crystal & space group & system & method & remark & substitution energy E_sub [eV] \\
\hline
rhombohedral PbCd5Se6 & R3 & As replacing Se (AsSe) (site 2 of 4), 1/24 substitution & PBEsol+D3(BJ) & doubtful: it includes the strain energy of another functional's geometry & 1.59 \\
monoclinic V5S8 & C2/m & Bi replacing vanadium (Bi_{V}) (site 1 of 3), 1/10 substitution & r²SCAN & - & 2.17 \\